DFT results

Crystal, Space group, Functional, Bulk modulus [GPa]
ZnTa2O6, Pbcn, r2SCAN, 165
Cs3ZrNbAs4, P212121, r2SCAN, 15
orthorhombic SrB5C2N3, "Cmcm, orthorhombic", r2SCAN, 119
tetragonal BePb2Si2O7, "P-42_1m, tetragonal", r2SCAN, 100